{"compound": "amorphous In-Ga-Zn oxide (In:Ga:Zn = 1:1:4)", "system": "Zn atom (bonded to 4 O and 1 H; to 4 O without the defect; 1.70 Å from the defect) at an O vacancy with one H 4.2 Å away (charge -1; as H on metal; the missing O was bonded to 4 Zn; the metals nearest to the vacant site are Zn at 1.5 Å, Zn at 1.7 Å, In at 2.1 Å, Zn at 2.7 Å and Zn at 3.3 Å)", "method": "DFT-r2SCAN", "remark": "such values missed their lab check; a learned potential made the glass; it may ionize in a larger cell; metals trap two of the electrons, and in HSE06 such forms are almost never as stable as charge +1", "quadrupole coupling C_Q of ⁶⁷Zn [MHz]": 8.4, "field-gradient asymmetry η": 0.66}
{"compound": "amorphous ternary oxide containing gallium and zinc in a mole ratio of 1 to 5", "system": "Zn atom (bonded to 4 O at 1.94 to 2.04 Å) (the lower in coupling of 2 such), defect-free, quenched sample 6", "method": "r2SCAN with semicore states", "remark": "such values missed their lab check; a learned potential made the glass", "quadrupole coupling C_Q of ⁶⁷Zn [MHz]": -14.4}
{"compound": "amorphous ternary oxide containing gallium and zinc in a mole ratio of 1 to 1", "system": "Zn atom (neighbours O at 1.91, 1.94 and 2.03 Å; H at 1.64 Å; nearest metal Zn at 2.99 Å; 1.64 Å from the defect) at an O vacancy with one H 4.0 Å away (charge -1; as H on metal; the missing O was bonded to 2 Ga and 2 Zn; the metals nearest to the vacant site are Ga at 1.3 Å, Zn at 1.8 Å, Zn at 2.1 Å, Zn at 3.2 Å and Zn at 3.4 Å)", "method": "DFT-r2SCAN", "remark": "such values missed their lab check; a learned potential made the glass; metals trap two of the electrons", "quadrupole coupling C_Q of ⁶⁷Zn [MHz]": 16.4, "field-gradient asymmetry η": 0.82}
{"compound": "amorphous ternary oxide containing indium and zinc in a mole ratio of 1 to 5", "system": "Zn atom (bonded to 3 O; to 4 O without the defect; 2.32 Å from the defect) at interstitial H (charge -1; as a hydroxyl; nearest metals Zn at 2.2 Å, Zn at 2.3 Å, Zn at 2.4 Å, Zn at 2.4 Å and Zn at 2.5 Å)", "method": "DFT-r2SCAN", "remark": "such values missed their lab check; a learned potential made the glass; metals trap two of the electrons, and in HSE06 such forms are almost never as stable as charge +1; includes a lasting rearrangement of the glass", "quadrupole coupling C_Q of ⁶⁷Zn [MHz]": -19.0, "field-gradient asymmetry η": 0.40}